{"formula": "cadmium(II) telluride", "sg": "F-43m, No. 216", "case": "vacancy on the Te sublattice at the (111) intrinsic SF, in the q = 0 charge state", "xc": "HSE06 on r2SCAN geometries", "remark": "not checked against measurements", "segregation energy (on the site nearest the fault plane, negative if bound) [eV]": -0.013}
{"formula": "clean m-ZrO2(-111)", "case": "surface O atom (bonded to 3 Zr, and to Hf of the adsorbate; 0.6 Å below the adsorbate-free surface's top heavy atom) beside the adsorbed product of the step Hf(NEtMe)4 → Hf(NEtMe)3* + NEtMe*, surface coverage 0.75 nm⁻²", "xc": "r2SCAN on r2SCAN+rVV10 geometries", "remark": "the product may have lower forms", "Bader charge of O (ground state) [e]": -1.38, "Bader charge of O (with the core hole, counting its charge) [e]": -0.84}
{"formula": "freestanding anatase (I41/amd) TiO2 (112) slab with 6 cation layers", "case": "HF adsorbed on both faces, 1 per 29 Å² on each", "xc": "HSE06 on r2SCAN+rVV10 geometries", "remark": "not checked against measurements; these methods wrongly put other TiO2 phases below rutile", "energy relative to the bulk rutile (P42/mnm) phase and free HF at 0 K [meV per cation]": -68.1, "energy of the crystal that it was cut from relative to the bulk rutile (P42/mnm) phase [meV per cation]": -91.7}
{"formula": "near-interfacial V_O with a neighboring 2 O → 2 N substitution in the a-SiO2/a-InGaZnO4 stack (model 2)", "case": "within non-crystalline InGaZnO4, 3.2 Å from interface no. 1", "xc": "HSE", "remark": "one site in one model; one charge is only metastable; the glass itself may hold the carrier; the defect moves or rebonds away from this site; includes a wider rearrangement of the stack; an unsure charge correction; this method missed its lab check", "transition level above valence band of amorphous InGaZnO4 (+4/+3) [eV]": 2.74}
{"formula": "phosphorus-doped oxide (PSG) with 1 P per 8 Si (Si32P4O74 cell)", "case": "reaction Si-O + H2 → Si-H + H-O of one molecule with one Si-O bond, scission of one 1.63 Å bond chosen for its low-energy product, with 4 O around the attacked silicon and 2 Si subtending 156° at the leaving oxygen", "xc": "rev-vdW-DF2 on r2SCAN+rVV10 geometries", "remark": "the same calculation in r2SCAN+rVV10 missed its lab check on reaction energies; the glass is a bond-switching model", "reaction energy (from the free gas and the empty glass, negative if favourable) [eV]": 0.66}
{"formula": "aniline adsorbed on bare Si0.5Ge0.5(100), with buckled dimers (p(2×2))", "case": "coverage 0.82 × 10¹⁴ cm⁻², molecular state", "xc": "HSE06-D3//r2SCAN+rVV10", "remark": "the same calculation in r2SCAN+rVV10 missed its lab check; one random arrangement of the alloy", "adsorption energy (negative if bound) [eV]": -1.70}
{"formula": "(0001) face of ruthenium with 25% of its hcp hollows filled by oxygen in a 2×2 superstructure", "case": "surface Ru atom (bonded to 9 Ru, and to O of the adsorbate; 1.2 Å below the adsorbate-free surface's top heavy atom; one of 3 alike) beside reacted RuO4 (split into O2Ru (on Ru) and 2 × O (on Ru)), surface coverage 0.99 nm⁻²", "xc": "PBEsol ΔSCF on r2SCAN+rVV10 geometries", "remark": "its lab check passed, but had no case like this; other products may be lower", "core-level Ru 3d5/2 binding energy (from the Fermi level, calibrated to one measured line) [eV]": 279.97, "core-level Ru 3d5/2 binding-energy shift (relative to the substrate's own line) [eV]": -0.02}
{"formula": "unimolecular decomposition of GaClBr2(g) to GaBr2(g) and Cl(g)", "xc": "ωB97M-V//ωB97X-D3(BJ)", "remark": "not checked against measurements", "bond dissociation energy at 0 K [eV]": 4.03}